crystal	case	theory	remark	thermochemical threshold E_th(0 K) [eV]
the gas-phase ion-pair formation e⁻ + HNiPr2 → NiPr2⁺ (rearranged) + H⁻ + e⁻	parent molecule: diisopropylamine	r²SCAN-D4//ωB97X-D3(BJ)	not checked against measurements	8.31
gas-phase dissociative ionization e⁻ + GeMe(OMe)3 → Ge(OMe)3 + CH3⁺ + 2 e⁻	-	r²SCAN-D4//ωB97X-D3(BJ)	not checked against measurements	13.25